## orthorhombic (Pca2_1) Hf0.5Zr0.5O2(111) ferroelectric capacitor with Ru(0001) electrodes at zero bias, film of 6 cation layers, cation-ordered alloy, lattice-matched hcp Ru, sharp interfaces and one domain, cubic fluorite as the P = 0 reference, first metal plane of the top electrode made of Mo, P down, away from the top interface
PBEsol on r²SCAN+rVV10 geometries results
remark: not checked against measurements
shift of the top interface's electron barrier from the unmodified interface's: -0.58 eV